Calculated properties

With r²SCAN+rVV10, we obtain for C$_{2}$H$_{9}$P$_{2}$O$_{6}$N in No. 2 a heat of formation of -1.07 eV atom⁻¹. Calculations on Cd$_{2}$OS in No. 122 with r²SCAN+U yield a heat of formation of -1.00 eV atom⁻¹. With r²SCAN, we obtain for Ir$_{2}$ScSn$_{2}$ in No. 59 a heat of formation of -0.65 eV atom⁻¹. Calculations on Ag$_{2}$Al$_{3}$Ba in No. 191 with r²SCAN yield a heat of formation of -0.26 eV atom⁻¹. With r²SCAN, we obtain for CuLiTe in No. 129 a heat of formation of -0.53 eV atom⁻¹. With r²SCAN, we obtain for GaNbPt$_{6}$ in No. 123 a heat of formation of -0.60 eV atom⁻¹. With r²SCAN, we obtain for BGeLiO$_{4}$ in No. 82 a heat of formation of -2.26 eV atom⁻¹. Calculations on CCr$_{2}$LaSi$_{2}$ in No. 123 with r²SCAN yield a heat of formation of -0.42 eV atom⁻¹. Calculations on SiTe$_{2}$Y$_{3}$ in No. 71 with r²SCAN+rVV10 yield a heat of formation of -1.44 eV atom⁻¹. Calculations on SrSiN2 in P21/c with r²SCAN yield a heat of formation of -1.39 eV atom⁻¹. With r²SCAN, we obtain for FeB-type TiSi in Pnma (no spin) a heat of formation of -0.80 eV atom⁻¹. In the lab, TiSi (orthorhombic, Pnma) shows a formation enthalpy of -39.2 kcal/mol, or -0.85 eV/atom. Calculations on INdOs in No. 164 with optB88-vdW yield a heat of formation of -0.82 eV atom⁻¹.